DFT results

Calculations on C49 TiSi2 (Cmcm, orthorhombic) (monocrystalline, zero surface specularity, mean over crystallographic orientations) with RPBE + a Boltzmann size-effect model (remark: not checked against measurements; its bulk resistivity comes from a calculation that missed its lab check) yield a thin-film resistivity at 295 K and 5 nm thickness of 49.6 μΩ cm, a thin-film resistivity at 295 K and 10 nm thickness of 36.7 μΩ cm, a thin-film resistivity at 295 K and 20 nm thickness of 29.6 μΩ cm and a thin-film resistivity at 295 K and 50 nm thickness of 25.2 μΩ cm.

With r2SCAN + a Boltzmann size-effect model, we obtain for CaZn5 (P6/mmm, hexagonal) ((10-11) single crystal, transport along [-12-10], fully diffuse surface scattering (p = 0)) (remark: not checked against measurements; its bulk resistivity comes from a calculation that missed its lab check) a thin-film resistivity at 295 K and 5 nm thickness of 23.0 μΩ cm, a thin-film resistivity at 295 K and 10 nm thickness of 18.9 μΩ cm and a thin-film resistivity at 295 K and 20 nm thickness of 16.6 μΩ cm.

Calculations on MgNiGe (Pnma, orthorhombic) ((001) single crystal, transport along [010], fully diffuse surface scattering (p = 0)) with r2SCAN + a Boltzmann size-effect model (remark: not checked against measurements; its bulk resistivity comes from a calculation that missed its lab check) yield a thin-film resistivity at 295 K and 5 nm thickness of 22.4 μΩ cm, a thin-film resistivity at 295 K and 10 nm thickness of 17.8 μΩ cm and a thin-film resistivity at 295 K and 20 nm thickness of 15.2 μΩ cm.

With r2SCAN + a Boltzmann size-effect model, we obtain for hcp Ca (P63/mmc) ((10-10) top surface, current along [-12-10], single crystal with fully diffuse surfaces) a thin-film resistivity at 295 K and 5 nm thickness of 23.1 μΩ cm, a thin-film resistivity at 295 K and 10 nm thickness of 17.0 μΩ cm and a thin-film resistivity at 295 K and 20 nm thickness of 13.3 μΩ cm.

Calculations on CaAg (Cmcm, orthorhombic) ((010) single crystal, transport along [100], fully diffuse surface scattering (p = 0)) with r2SCAN + a Boltzmann size-effect model (remark: not checked against measurements; its bulk resistivity comes from a calculation that missed its lab check) yield a thin-film resistivity at 295 K and 5 nm thickness of 26.4 μΩ cm, a thin-film resistivity at 295 K and 10 nm thickness of 20.8 μΩ cm and a thin-film resistivity at 295 K and 20 nm thickness of 17.8 μΩ cm.

Calculations on Pt2CuIn (P4/mmm) ((100) top surface, current along [001], single crystal with fully diffuse surfaces) with r2SCAN + a Boltzmann size-effect model (remark: not checked against measurements; its bulk resistivity comes from a calculation that missed its lab check) yield a thin-film resistivity at 295 K and 5 nm thickness of 14.3 μΩ cm, a thin-film resistivity at 295 K and 10 nm thickness of 10.1 μΩ cm and a thin-film resistivity at 295 K and 20 nm thickness of 7.65 μΩ cm.

Calculations on MgAg2Zn (Fm-3m, cubic) ((111) single crystal, transport along [10-1], fully diffuse surface scattering (p = 0)) with r2SCAN + a Boltzmann size-effect model (remark: not checked against measurements; its bulk resistivity comes from a calculation that missed its lab check) yield a thin-film resistivity at 295 K and 5 nm thickness of 13.9 μΩ cm, a thin-film resistivity at 295 K and 10 nm thickness of 9.46 μΩ cm and a thin-film resistivity at 295 K and 20 nm thickness of 7.02 μΩ cm.

Calculations on Au3Cd (Pm-3m, cubic) (single-crystalline, (110) top surface, in-plane current with I ⟂ [001], specularity parameter p = 0 at all surfaces) with r2SCAN + a Boltzmann size-effect model (remark: not checked against measurements; its bulk resistivity comes from a calculation that missed its lab check) yield a thin-film resistivity at 295 K and 5 nm thickness of 16.6 μΩ cm, a thin-film resistivity at 295 K and 10 nm thickness of 11.3 μΩ cm and a thin-film resistivity at 295 K and 20 nm thickness of 8.61 μΩ cm.

Calculations on W (Im-3m, cubic) (single-crystalline, (110) top surface, in-plane current with I ⟂ [1-11], specularity parameter p = 0 at all surfaces) with r2SCAN + a Boltzmann size-effect model yield a thin-film resistivity at 295 K and 5 nm thickness of 10.5 μΩ cm, a thin-film resistivity at 295 K and 10 nm thickness of 8.14 μΩ cm and a thin-film resistivity at 295 K and 20 nm thickness of 6.70 μΩ cm.

With PBEsol + a Boltzmann size-effect model, we obtain for L21 Rh2CuSn (monocrystalline, zero surface specularity, mean over crystallographic orientations) (remark: not checked against measurements; its bulk resistivity comes from a calculation that missed its lab check) a thin-film resistivity at 295 K and 5 nm thickness of 17.0 μΩ cm, a thin-film resistivity at 295 K and 10 nm thickness of 11.4 μΩ cm, a thin-film resistivity at 295 K and 20 nm thickness of 8.26 μΩ cm and a thin-film resistivity at 295 K and 50 nm thickness of 6.14 μΩ cm.

Calculations on LaPt (Cmcm, orthorhombic) (single-crystalline, (011) top surface, in-plane current with I ⟂ [100], specularity parameter p = 0 at all surfaces) with r2SCAN + a Boltzmann size-effect model (remark: not checked against measurements; its bulk resistivity comes from a calculation that missed its lab check) yield a thin-film resistivity at 295 K and 5 nm thickness of 40.6 μΩ cm, a thin-film resistivity at 295 K and 10 nm thickness of 31.9 μΩ cm and a thin-film resistivity at 295 K and 20 nm thickness of 27.5 μΩ cm.

With r2SCAN + a Boltzmann size-effect model, we obtain for purple plague (AuAl2) (Fm-3m) ((001) top surface, current along [110], single crystal with fully diffuse surfaces) (remark: not checked against measurements; its bulk resistivity comes from a calculation that missed its lab check) a thin-film resistivity at 295 K and 5 nm thickness of 15.1 μΩ cm, a thin-film resistivity at 295 K and 10 nm thickness of 11.1 μΩ cm and a thin-film resistivity at 295 K and 20 nm thickness of 8.63 μΩ cm.